Simulation summary

| formula | symmetry | functional | result | experiment |
|---|---|---|---|---|
| hafnium tungsten oxide (Hf$_2$WO$_6$) | C2/m, no. 12 | r²SCAN+U+rVV10 | max. atomic moment 0.98 μB; volume magnetization μ$_{0M}$ 0.00 T; energy change from FM to the most stable non-FM ordering -3 meV per magnetic atom | - |
| chalcopyrite ZnSnAs$_2$ | I-42d, no. 122 | HSEsol | computed band-gap energy 0.73 eV | band gap 0.7 eV |
| Y-Nb-Pd-Sn compound Y$_7$NbPd$_{40}$Sn$_8$ | I4/mmm, no. 139 | r2SCAN | mass per unit volume 9.85 g/cm³; decomposition energy ΔE$_d$ (compound minus competing phases) 18 meV/atom; atomisation energy per atom 4.71 eV atom⁻¹; DOS at E$_F$ 0.20 per eV per atom | - |
| magnesium nickel arsenide (MgNi$_5$As$_2$) | Immm, no. 71 | the RPA on formation and cohesion (on r²SCAN's orbitals) | E$_{coh}$ (RPA) 3.79 eV atom⁻¹ | - |